Simulation summary

compound & case & method & remark & result \\
\hline
β-Ga$_2$O$_3$ & $\mathrm{Ti_{Ga}}$ defect, defect charge +1, Ga site with CN = 6, host d(Ga–O) = 1.94–2.08 Å & r2SCAN & such values missed their lab check & initial-state O 1s core-level binding-energy shift relative to the perfect crystal (single atom 1.9 Å from the defect center, lower value of the 2 inequivalent sites at that distance) 0.83 eV; O 1s BE(defective) − BE(pristine), initial state only, 2-atom mean for the higher-valued of 2 kinds of site at 1.9 Å from the defect centre 0.98 eV; initial-state shift in O 1s core-electron binding energy (ΔCEBE) from its perfect-crystal value, for a single atom 2.0 Å from the defect center 0.46 eV; initial-state chemical shift of the O 1s binding energy with respect to the defect-free host, averaged over 2 atoms located 2.1 Å from the center of the defect 0.45 eV; initial-state shift in O 1s core-electron binding energy (ΔCEBE) from its perfect-crystal value, for a single atom 3.3 Å from the defect center 0.41 eV \\
clean AlN(10$\bar{1}$0) & C atom (bonded to H, O and 2 C) of intact adsorbed iPrOH, areal coverage of 1.08 per square nanometer & r2SCAN on r2SCAN+rVV10 geometries & at best metastable, as a reacted form is lower & Bader effective charge of carbon in the ground state 0.37 e; QTAIM charge of C in the presence of the core hole, including the hole's charge -0.62 e; core-hole-induced increase in the adsorbate's Bader electron count (overestimates CT) 0.20 \\
gas-phase reaction PtO2 → Pt + O2 & - & ωB97M(2)//PBE0-D3(BJ) & the same calculation in ωB97M-V missed its lab check on main-group barriers; far from the other functionals & ΔH‡(298 K), single step 443.3 kJ mol⁻¹ \\
amorphous SiO2 with 4.1 OH per nm² & MoCl5 adsorbed on a full inhibitor layer of 2,2,6,6-tetramethyl-3,5-heptanedione (enol) (bound by Hthd + OH* → C11H19O2* + H2O; 1.4 per nm²), less one molecule per cell,, 1.45 nm² cell & HSE06-D3(BJ)//r2SCAN+rVV10 & not checked against measurements; one patch of a glass that a learned potential made; the slab has a lower form & adsorption energy for molecular (undissociated) adsorption, negative if favorable -1.30 eV \\